First-principles data

formula, symmetry, system, method, remark, result
CsH2N, P21/m, "(110) slab, 9.6 Å film", SCAN, doubtful: it includes the strain energy of another functional's geometry, surface energy σ 0.08 J m⁻²
atokite (Pd3Sn), -, "calcium dopant on a tin site, 1 in 8", SCAN+rVV10, doubtful: it includes the strain energy of another functional's geometry, energy of substitution -0.02 eV
Pt2NiGe4, R-3m, "(11-20) slab, 5.9 Å film", DFT (PBEsol), -, work function 4.75 eV
BaSrAl4, F-43m, "neutral Sr-on-Ba antisite, 24-atom cell", HSE06 hybrid DFT, -, density of states N(E) averaged over approximately EF ± 0.4 eV 0.434 states/eV per atom
Pt2NiCuAl6, Cm, -, SevenNet-0 (machine-learned potential), -, bulk modulus B 123 GPa
Nb6Cr7, R-3m, -, r2SCAN meta-GGA, -, unit-cell parameter a 4.898 angstrom; c-axis lattice parameter 27.50 angstrom; crystal density 8.033 g cm⁻³; average nearest-neighbor distance 2.579 angstrom; minimum atomic pair distance r_min 2.429 angstrom
Ag2ZnF5, Cmcm, "(001) slab, 15.9 Å film", HISS, -, calculated band gap 0.00 eV
NbCoP, P-62m, "(10-10) slab, 5.2 Å film", r2SCAN meta-GGA, -, calculated band gap 0.00 eV
Ag12Zn3Al, P4/mmm, "neutral aluminum-on-silver antisite defect (site 5 of 5), 32-atom cell, from the pure elements", r2SCAN meta-GGA, doubtful, formation energy -0.17 eV
SrCaAg3, Cmcm, -, DFT (PBEsol), without LO-TO splitting, ω_max(Γ) 176 1/cm
V3SiC, Pnma, -, r2SCAN+D3(BJ)-ATM, -, density of states N(E) averaged over approximately EF ± 0.4 eV 0.579 states/eV per atom
TaPd2, Fmmm, -, r2SCAN+SOC, -, density of states N(E) averaged over approximately EF ± 0.4 eV 0.476 states/eV per atom
FeCo5Ni12, Cmmm, "(010) surface, 10.5 Å film", r2SCAN+rVV10, -, density of states N(E) averaged over approximately EF ± 0.2 eV 0.845 states/eV per atom; near-EF spin polarization -73.21 %; largest local spin magnetic moment μ_spin 3.028 μB
CsRu2As2, I4/mmm, "(101) surface, 7.7 Å film", MGGAC, -, calculated band gap 0.00 eV
InSiO3, P-31m, "(11-20) slab, 4.8 Å film", HSE06 hybrid DFT, -, ionisation energy 8.03 eV
HfSn4Se10, C2/m, "As substituting for Se (site 4 of 5), 1 in 20", HSE06+D3(BJ), -, energy of substitution 1.86 eV